First-principles data

BaMgGe in P6_3/mmc; r2SCAN; average Bader volume of Ba 30.6 Å3; average Bader volume of Mg 10.7 Å3; average Bader volume of Ge 51.5 Å3